Simulation summary

Formula & Space group & Theory & Calculated band gap [eV] \\
\hline
ZrCdCs$_2$O$_4$ & I$\bar{4}$, No. 82 & HSE06 & 4.44 \\
AlPS$_4$ & I$\bar{4}$, No. 82 & HSE06 & 3.55 \\